Simulation summary

Crystal, System, Functional, Remark, Result
non-crystalline HfO2 with 6.7 surface OH groups per square nanometer, "reaction O-[C8H11O2Si]* + Hf(NMe2)4 → O-Hf(NMe2)3* + [C8H11O2Si]NMe2* (Hf(NMe2)4 = tetrakis(dimethylamido)hafnium) at a full inhibitor layer of trimethoxy(phenyl)silane (bound by SiPh(OMe)3 + H* → SiC8H11O2* + CH4O; 2.5 per nm²), 1.19 nm² cell, gas at 10 Pa", transition-state theory on optB88-vdW//r2SCAN+rVV10, "not checked against measurements; from a constrained structure, not a true saddle; one patch of a glass that a learned potential made; with estimated vibrations", log10 of the forward rate constant from the adsorbed state (s⁻¹) at 250 °C -37.3
Hf(NH)Cl3* → HfCl3* + NH* on Hf/N-terminated HfN(100), -, optB88-vdW//rev-vdW-DF2, this method puts whole depositions too far uphill; the program warned about an electronic state, reaction energy at infinite separation of the adsorbed species 2.23 eV
gas-phase dissociative ionization e⁻ + TMDSO → CH3SiH(O)CH3⁺ (rearranged) + SiHMe2 + 2 e⁻, "parent molecule: 1,1,3,3-tetramethyldisiloxane", r2SCAN-D4//ωB97X-D3(BJ), not checked against measurements, 0 K thermochemical limit for the reaction 10.71 eV
gas-phase protolysis MoOCl4 + (CH3)3CNH2 → MoO((CH3)3CNH)Cl3 + HCl, -, PBE0-D3(BJ)//ωB97X-D3(BJ), the same calculation in ωB97M-V missed its lab check on transition metals' reaction enthalpies, enthalpy change from reactants to products at 298 K -30.0 kJ/mol
the aqueous cleavage of the In-N bond of In(OH)2(H2O)-NHIn(OH)2(H2O) (a cluster model of InN) by H3PO4, "3 further explicit waters, etchant at 1 mol/L, a path on which the metal first binds the new group", r2SCAN-D4/SMD//B3LYP-D4, "this method missed its lab check; the change with temperature is unreliable; the metal has fewer neighbors than in many solids, so may react far more easily than its film; the metal may hold too few waters; ωB97M-V's barriers on metals are below measured ones; forms with a further bridge, which can be much lower, were left out", log10 of the per-bond transition state theory rate in s⁻¹ at 80 °C in 1 M etchant 1.6; log10 of the per-bond transition state theory rate in s⁻¹ at 160 °C in 1 M etchant 3.6
pseudomorphic Ta on bare TiN(100), -, r2SCAN+rVV10, -, "lattice mismatch strain with respect to the film's own bcc (100) (positive for a film in tension) -9.3 %; film strain from lattice misfit, fcc (100) at the same volume per atom as the unstrained state (positive for tension) 1.8 %"
boron-doped wurtzite Al0.67Sc0.33N (8.33% of cation sites), "(0001) film at -1% biaxial strain, one quasi-random Al28Sc16B4N48 cell", r2SCAN+rVV10, -, cell volume per cation 22.26 Å^3; c/a ratio 1.551; average internal structural parameter u 0.3979; mean in-plane stress (tensile positive) -3.1 GPa
biaxially strained (+1.5%) clean Si(001)-(2×1), "reaction In (adatom) + Si (top layer) → In (top layer) + Si (adatom) (incorporation of an adatom), 2.44 nm² cell", rev-vdW-DF2//r2SCAN+rVV10, not checked against measurements; includes a change in the dimers' buckling and spins, incorporation energy (negative if favorable) 0.66 eV